L12 Au3Pt by CHGNet 0.3.0 (machine-learned potential) → Voigt–Reuss–Hill shear modulus 10.83 GPa, Young's modulus (Voigt–Reuss–Hill average) 31.78 GPa, ΔE_mix vs. Fm-3m Pt and Fm-3m Au 30.76 meV per atom, Poisson's ratio (Voigt–Reuss–Hill average) 0.467, longitudinal sound velocity v_l (polycrystalline) 3.069 km/s, aggregate shear-wave velocity V_S 0.761 km/s
(010) iridium(III) selenide surface (Pbcn), 6.3 Å thick by MACE-MPA-0 (machine-learned potential) → γ_surf 0.62 J/m^2
ordered Al0.25In0.5Ga0.25P0.75As0.25 (Cm) by SevenNet-0 (machine-learned potential) → mean atomic volume 24.0 Å3/atom
CGa2N7Sc6 (Cm), two solute atoms far from each other by GGA-PBEsol (remark: doubtful: it includes the strain energy of another functional's geometry) → defect pairing energy (negative when pairing is favourable) 0.285 eV
(111) L12 MnPt3 surface, 4.5 Å thick by RPBE → workfunction 4.99 eV
fluorite-type cobalt disilicide by revPBE (remark: doubtful: it includes the strain energy of another functional's geometry) → E_form -0.43 eV per atom; vs measured: formation enthalpy -24.6 kcal/mol (298 K)
SSe3Te2Zn6 (P1) by PBE+rVV10L+U → CBM effective mass 0.09 mₑ
(101) BiNa surface (P4/mmm), 16.9 Å thick by GGA-PBE → mean distance to the closest neighbouring atom 3.329 Å, slab thickness between the outermost nuclei 14.21 Å, shortest interatomic distance 3.199 Å
ordered W0.5Mo0.5TeSe, two-dimensional structure by GGA-PBEsol → E_form -0.39 eV per atom
Bi2K (I4_1/amd), +3.6% biaxial strain in the (001) plane by r²SCAN → DOS near E_F (about ±0.4 eV) 0.447 states/eV per atom
Al2HfO6Pb (P-3m1) by HSE06 → calculated energy gap 2.32 eV
MnVO4 (Cmmm), (100) surface, 12.6 Å film by GGA-PBEsol → DOS near E_F (about ±0.2 eV) 0.483 states/eV per atom, spin polarization near the Fermi level -35.91 %, highest spin magnetic moment among all atomic sites 2.588 μB
Al2BaO6Ti (R-3) by GGA-PBEsol (remark: doubtful: it includes the strain energy of another functional's geometry) → E_form -3.04 eV per atom
La2O6PbTi (R-3), point defect Sb_Ti, on 1 of 4 sublattice sites by GGA-PBE → M_tot per cell 1 μB, highest spin magnetic moment among all atomic sites 0.063 μB
(100) C6Nb3Ta2W surface (C2/m), 14.1 Å thick by r²SCAN → workfunction 3.99 eV
Cu2Mg (Fd-3m), neutral point defect V_Cu, magnesium-rich, 24 atoms/cell by GGA-PBEsol (remark: doubtful: it includes the strain energy of another functional's geometry) → formation energy E_f 1.37 eV